Computed values

[PET-MAD-S 1.6 (machine-learned potential)] V5MoSi2 (space group P-4m2): second-order elastic constant C44 = 103.3 GPa, Poisson's ratio (Hill) = 0.276, longitudinal wave speed c_L in a polycrystal = 7.296 km s⁻¹, shear sound speed (polycrystalline) = 4.056 km s⁻¹, Debye temperature from elastic constants = 570.4 K
[MS2] monoclinic Cu2HgSiSe3S (space group Cm, no. 8) (remark: doubtful: it includes the strain energy of another functional's geometry): mixing energy relative to Cu2HgSiS4 and Cu2HgSiSe4 in the I-42m structure = 2.843 meV per atom